DFT results

Task: estimate the rev-vdW-DF2 result for Ti(N(CH3)2)2(NH3)Cl2 adsorbed on N/Ti-terminated TiN(100).
Answer: Ti-Cl bond length within the adsorbate 2.42 Å

Task: estimate the r2SCAN+rVV10 result for the Bi adatom defect in free-standing monolayer MoTe2 (2H phase) (remark: such values missed their lab check).
Answer: transition level above valence band (+1/0) 0.21 eV, transition level below conduction band (+1/0) 0.97 eV, transition level relative to the vacuum level (+1/0) -4.87 eV, transition level above valence band (0/-1) 1.40 eV, transition level below conduction band (0/-1) -0.23 eV and transition level relative to the vacuum level (0/-1) -3.67 eV

Q: What does PBEsol give for the band of the O-H stretch of OH bonded to Si (one mode per cell) at the reacting site after the step O-SiH2I* + H2O → O-SiH2(OH)* + HI (earlier: SiH2I2 binds at O-H and loses I as HI) on α-cristobalite SiO2(101) with 4.9 single silanols per nm² (1.6 nm² cell) (remark: not checked against measurements; the product may have lower forms; rough, from few k-points)?
A: The infrared intensity (per cell, summed over both in-plane directions) is 270 km/mol.

Task: estimate the r²SCAN result for wurtzite GaN containing 33.3 at.% lanthanum relative to total cations ((0001) film at +3% biaxial strain, one quasi-random Ga32La16N48 cell) (remark: not checked against measurements).
Answer: electromechanical coupling kt² 3.1 %